First-principles data

PET-MAD corrected by r2SCAN, by classical dynamics run on BaCu4Se3 (#63), element: Cu, temperature: 600, vacancies: 0 (remark: the mean slope of a curved Arrhenius plot) finished: activation energy of copper self-diffusion in the defect-free crystal from molecular dynamics with a DFT-corrected interatomic potential = 0.38 eV